At the PBEsol level, GaLaSSe in Pm, No. 6 shows a polycrystalline shear wave velocity of 2.595 km s⁻¹ and a Debye characteristic temperature from elastic data of 302.3 K. According to PBEsol, GaNa3O8P2 in C2/m, No. 12 has a polycrystalline shear wave velocity of 3.645 km s⁻¹ and a Debye characteristic temperature from elastic data of 540.7 K. At the PET-MAD-S 1.6 (machine-learned potential) level, Cd3MgS2Te2 in Fmm2, No. 42 shows a polycrystalline shear wave velocity of 1.773 km s⁻¹ and a Debye characteristic temperature from elastic data of 192.3 K. At the PET-OMAD-S (machine-learned potential) level, Ba2Ca2GaSn in P-1, No. 2 shows a polycrystalline shear wave velocity of 1.802 km s⁻¹ and a Debye characteristic temperature from elastic data of 180.6 K. According to PBEsol, Pt2CuB in Imma has a polycrystalline shear wave velocity of 1.468 km s⁻¹ and a Debye characteristic temperature from elastic data of 214.1 K. At the PBEsol level, Ge5Se6 in C2/m, No. 12 shows a polycrystalline shear wave velocity of 2.127 km s⁻¹ and a Debye characteristic temperature from elastic data of 252.3 K. According to PBEsol, MnNi5 in P-6m2, No. 187 has a polycrystalline shear wave velocity of 3.208 km s⁻¹ and a Debye characteristic temperature from elastic data of 490.6 K. According to HISS, CrH5K2 in P4/mmm, No. 123 (remark: not the ground state) has a polycrystalline shear wave velocity of 2.940 km s⁻¹ and a Debye characteristic temperature from elastic data of 384.3 K.